Simulation summary

Within DD-r²SCAN, the K-B pair (K(i)–B(Si)) in α-quartz silica (ground-state configuration in each charge state) (remark: the supercell may bias an open shell's anisotropy; not checked against measurements) is found to have a lowest diagonal component of the elastic dipole tensor in its principal axes, for charge state +1 and a Fermi level at the valence band edge (positive if it swells the crystal) of -2.8 eV, a P_2 (principal elastic dipole components ordered P_1 ≤ P_2 ≤ P_3, positive = expansive), q = +1, E_F = E_VBM of 11.3 eV and a largest principal elastic dipole component, q = +1, Fermi level referenced to and set at the VBM (positive sign for lattice dilation) of 16.3 eV.
Within HSEsol, the Ti-Lu pair (Ti(Hf)–Lu(Hf)) in monoclinic hafnia (ground-state configuration in each charge state) (remark: the supercell may bias an open shell's anisotropy; not checked against measurements) is found to have a minimum principal component of the elastic dipole tensor for q = 0 (positive = expansive) of -4.9 eV, an intermediate principal elastic dipole component, charge 0 (sign convention: positive = expansive) of -1.5 eV and a maximum eigenvalue of the elastic dipole tensor P_ij for q = 0 (positive = expansive) of 3.9 eV.
Within HSE06, the Ni-In pair (Ni(i)–In(Si)) in silicon (Si) (ground-state configuration in each charge state) is found to have a minimum principal component of the elastic dipole tensor for q = 0 (positive = expansive) of 6.1 eV, an intermediate principal elastic dipole component, charge 0 (sign convention: positive = expansive) of 12.7 eV and a maximum eigenvalue of the elastic dipole tensor P_ij for q = 0 (positive = expansive) of 13.9 eV.
Within HSE06, the C-As pair (C(As)–As(B)) in cubic boron arsenide (ground-state configuration in each charge state) (remark: not checked against measurements) is found to have a lowest diagonal component of the elastic dipole tensor in its principal axes, for charge state -1 and a Fermi level at the valence band edge (positive if it swells the crystal) of -5.1 eV, a P_2 (principal elastic dipole components ordered P_1 ≤ P_2 ≤ P_3, positive = expansive), q = -1, E_F = E_VBM of -5.1 eV and a largest principal elastic dipole component, q = -1, Fermi level referenced to and set at the VBM (positive sign for lattice dilation) of 12.0 eV.
Bi on Ge's site next to Bi on Ge's site in diamond-cubic Ge (Fd-3m) (in its lowest form at each charge) was studied in r2SCAN (remark: the pair may not be bound), where its lowest diagonal component of the elastic dipole tensor in its principal axes, for charge state +2 and a Fermi level at the valence band edge (positive if it swells the crystal) equals 15.3 eV, its P_2 (principal elastic dipole components ordered P_1 ≤ P_2 ≤ P_3, positive = expansive), q = +2, E_F = E_VBM equals 17.1 eV and its largest principal elastic dipole component, q = +2, Fermi level referenced to and set at the VBM (positive sign for lattice dilation) equals 17.1 eV.
Within r2SCAN, Pd on the In site (Pd(In)) in indium phosphide (InP) (ground-state configuration in each charge state) (remark: the same atoms are lower as another defect; the spin is unsure) is found to have a lowest diagonal component of the elastic dipole tensor in its principal axes, for charge state +1 and a Fermi level at the valence band edge (positive if it swells the crystal) of -8.0 eV, a P_2 (principal elastic dipole components ordered P_1 ≤ P_2 ≤ P_3, positive = expansive), q = +1, E_F = E_VBM of -3.9 eV and a largest principal elastic dipole component, q = +1, Fermi level referenced to and set at the VBM (positive sign for lattice dilation) of -3.9 eV.
The vacancy-Mg pair (V(In)–Mg(In)) in bixbyite indium(III) oxide (ground-state configuration in each charge state) was studied in r2SCAN (remark: the supercell may bias an open shell's anisotropy; not checked against measurements), where its minimum principal component of the elastic dipole tensor for q = 0 (positive = expansive) equals -3.8 eV, its intermediate principal elastic dipole component, charge 0 (sign convention: positive = expansive) equals -2.4 eV and its maximum eigenvalue of the elastic dipole tensor P_ij for q = 0 (positive = expansive) equals 3.0 eV.
The O-Ti pair (O(i)–Ti(Si)) in 4H-silicon carbide (P6_3mc, hexagonal) (ground-state configuration in each charge state) was studied in HSE06 (remark: not checked against measurements), where its lowest diagonal component of the elastic dipole tensor in its principal axes, for charge state +1 and a Fermi level at the valence band edge (positive if it swells the crystal) equals 4.6 eV, its P_2 (principal elastic dipole components ordered P_1 ≤ P_2 ≤ P_3, positive = expansive), q = +1, E_F = E_VBM equals 19.9 eV and its largest principal elastic dipole component, q = +1, Fermi level referenced to and set at the VBM (positive sign for lattice dilation) equals 37.2 eV.
The H-Li pair (H(i)–Li(Ga)) in gallium nitride (GaN) (ground-state configuration in each charge state) was studied in DD-r²SCAN (remark: not checked against measurements), where its lowest diagonal component of the elastic dipole tensor in its principal axes, for charge state -1 and a Fermi level at the valence band edge (positive if it swells the crystal) equals 3.8 eV, its P_2 (principal elastic dipole components ordered P_1 ≤ P_2 ≤ P_3, positive = expansive), q = -1, E_F = E_VBM equals 3.8 eV and its largest principal elastic dipole component, q = -1, Fermi level referenced to and set at the VBM (positive sign for lattice dilation) equals 6.9 eV.
The Na-Na pair (Na(Mg)–Na(Mg)) in magnesium oxide (MgO) (ground-state configuration in each charge state) was studied in HSEsol (remark: the pair may not be bound; not checked against measurements), where its lowest diagonal component of the elastic dipole tensor in its principal axes, for charge state -2 and a Fermi level at the valence band edge (positive if it swells the crystal) equals 12.2 eV, its P_2 (principal elastic dipole components ordered P_1 ≤ P_2 ≤ P_3, positive = expansive), q = -2, E_F = E_VBM equals 12.8 eV and its largest principal elastic dipole component, q = -2, Fermi level referenced to and set at the VBM (positive sign for lattice dilation) equals 14.2 eV.
Within HSE06, the vacancy-vacancy pair (V(Zn)–V(Zn)) in zinc telluride (ZnTe) (ground-state configuration in each charge state) (remark: the pair may not be bound; not checked against measurements) is found to have a lowest diagonal component of the elastic dipole tensor in its principal axes, for charge state -3 and a Fermi level at the valence band edge (positive if it swells the crystal) of -10.8 eV, a P_2 (principal elastic dipole components ordered P_1 ≤ P_2 ≤ P_3, positive = expansive), q = -3, E_F = E_VBM of -7.5 eV and a largest principal elastic dipole component, q = -3, Fermi level referenced to and set at the VBM (positive sign for lattice dilation) of -6.6 eV.
Within DD-r²SCAN, the Mg-Ge pair (Mg(Ga)–Ge(Ga)) in beta-gallium(III) oxide (C2/m, monoclinic) (ground-state configuration in each charge state) (remark: the supercell may bias an open shell's anisotropy; not checked against measurements) is found to have a lowest diagonal component of the elastic dipole tensor in its principal axes, for charge state +1 and a Fermi level at the valence band edge (positive if it swells the crystal) of 0.7 eV, a P_2 (principal elastic dipole components ordered P_1 ≤ P_2 ≤ P_3, positive = expansive), q = +1, E_F = E_VBM of 4.4 eV and a largest principal elastic dipole component, q = +1, Fermi level referenced to and set at the VBM (positive sign for lattice dilation) of 6.1 eV.
Mg on C's site next to Si on C's site in C (Fd-3m) (in its lowest form at each charge) was studied in DD-r²SCAN, where its lowest diagonal component of the elastic dipole tensor in its principal axes, for charge state -1 and a Fermi level at the valence band edge (positive if it swells the crystal) equals 34.3 eV, its P_2 (principal elastic dipole components ordered P_1 ≤ P_2 ≤ P_3, positive = expansive), q = -1, E_F = E_VBM equals 54.9 eV and its largest principal elastic dipole component, q = -1, Fermi level referenced to and set at the VBM (positive sign for lattice dilation) equals 57.3 eV.
The Y-Ge pair (Y(Al)–Ge(Al)) in corundum (aluminum oxide) (ground-state configuration in each charge state) was studied in HSE06 (remark: not checked against measurements), where its lowest diagonal component of the elastic dipole tensor in its principal axes, for charge state +1 and a Fermi level at the valence band edge (positive if it swells the crystal) equals 19.8 eV, its P_2 (principal elastic dipole components ordered P_1 ≤ P_2 ≤ P_3, positive = expansive), q = +1, E_F = E_VBM equals 24.0 eV and its largest principal elastic dipole component, q = +1, Fermi level referenced to and set at the VBM (positive sign for lattice dilation) equals 24.0 eV.
F on O's site next to a vacancy of Si in ZrSiO4 (I41/amd) (in its lowest form at each charge) was studied in HSE06 (remark: the supercell may bias an open shell's anisotropy; not checked against measurements), where its minimum principal component of the elastic dipole tensor for q = 0 (positive = expansive) equals 0.5 eV, its intermediate principal elastic dipole component, charge 0 (sign convention: positive = expansive) equals 4.5 eV and its maximum eigenvalue of the elastic dipole tensor P_ij for q = 0 (positive = expansive) equals 9.2 eV.
The N-N pair (N(O)–N(O)) in sinoite (disilicon dinitride oxide) (ground-state configuration in each charge state) was studied in DD-r²SCAN (remark: the supercell may bias an open shell's anisotropy; not checked against measurements), where its lowest diagonal component of the elastic dipole tensor in its principal axes, for charge state +1 and a Fermi level at the valence band edge (positive if it swells the crystal) equals 2.1 eV, its P_2 (principal elastic dipole components ordered P_1 ≤ P_2 ≤ P_3, positive = expansive), q = +1, E_F = E_VBM equals 2.7 eV and its largest principal elastic dipole component, q = +1, Fermi level referenced to and set at the VBM (positive sign for lattice dilation) equals 14.9 eV.
Mo on the Zr site (Mo(Zr)) in monoclinic zirconium dioxide (ground-state configuration in each charge state) was studied in HSE06 (remark: not checked against measurements), where its lowest diagonal component of the elastic dipole tensor in its principal axes, for charge state +2 and a Fermi level at the valence band edge (positive if it swells the crystal) equals -12.1 eV, its P_2 (principal elastic dipole components ordered P_1 ≤ P_2 ≤ P_3, positive = expansive), q = +2, E_F = E_VBM equals -5.4 eV and its largest principal elastic dipole component, q = +2, Fermi level referenced to and set at the VBM (positive sign for lattice dilation) equals 1.2 eV.
Within DD-r²SCAN, the In-Ag pair (In(Zn)–Ag(Zn)) in zinc oxide (ZnO) (ground-state configuration in each charge state) (remark: not checked against measurements) is found to have a minimum principal component of the elastic dipole tensor for q = 0 (positive = expansive) of 13.0 eV, an intermediate principal elastic dipole component, charge 0 (sign convention: positive = expansive) of 14.9 eV and a maximum eigenvalue of the elastic dipole tensor P_ij for q = 0 (positive = expansive) of 15.0 eV.
N at an interstitial site (N(i)) in rutile tin dioxide (in the lowest-energy configuration along its migration path) was studied in r2SCAN (remark: not checked against measurements), where its lowest diagonal component of the elastic dipole tensor in its principal axes, for charge state +3 and a Fermi level at the valence band edge (positive if it swells the crystal) equals 8.1 eV, its P_2 (principal elastic dipole components ordered P_1 ≤ P_2 ≤ P_3, positive = expansive), q = +3, E_F = E_VBM equals 15.4 eV and its largest principal elastic dipole component, q = +3, Fermi level referenced to and set at the VBM (positive sign for lattice dilation) equals 18.6 eV.
The Si-S pair (Si(As)–S(As)) in gallium arsenide (GaAs) (ground-state configuration in each charge state) was studied in DD-r²SCAN, where its minimum principal component of the elastic dipole tensor for q = 0 (positive = expansive) equals -1.9 eV, its intermediate principal elastic dipole component, charge 0 (sign convention: positive = expansive) equals -1.8 eV and its maximum eigenvalue of the elastic dipole tensor P_ij for q = 0 (positive = expansive) equals -1.4 eV.
Sc on Al's site next to Y on Al's site in wurtzite AlN (P63mc) (in its lowest form at each charge) was studied in DD-r²SCAN (remark: not checked against measurements), where its minimum principal component of the elastic dipole tensor for q = 0 (positive = expansive) equals 18.7 eV, its intermediate principal elastic dipole component, charge 0 (sign convention: positive = expansive) equals 31.1 eV and its maximum eigenvalue of the elastic dipole tensor P_ij for q = 0 (positive = expansive) equals 31.8 eV.
Ru at an interstitial site (Ru(i)) in α-quartz germania (P3_121, trigonal) (in the lowest-energy configuration along its migration path) was studied in DD-r²SCAN (remark: the supercell may bias an open shell's anisotropy; not checked against measurements), where its lowest diagonal component of the elastic dipole tensor in its principal axes, for charge state +1 and a Fermi level at the valence band edge (positive if it swells the crystal) equals -0.8 eV, its P_2 (principal elastic dipole components ordered P_1 ≤ P_2 ≤ P_3, positive = expansive), q = +1, E_F = E_VBM equals 2.0 eV and its largest principal elastic dipole component, q = +1, Fermi level referenced to and set at the VBM (positive sign for lattice dilation) equals 8.1 eV.
Sn on B's site next to a vacancy of B in BN (F-43m) (in the lowest form on its migration path) was studied in r2SCAN (remark: not checked against measurements), where its lowest diagonal component of the elastic dipole tensor in its principal axes, for charge state -2 and a Fermi level at the valence band edge (positive if it swells the crystal) equals 19.0 eV, its P_2 (principal elastic dipole components ordered P_1 ≤ P_2 ≤ P_3, positive = expansive), q = -2, E_F = E_VBM equals 47.4 eV and its largest principal elastic dipole component, q = -2, Fermi level referenced to and set at the VBM (positive sign for lattice dilation) equals 58.4 eV.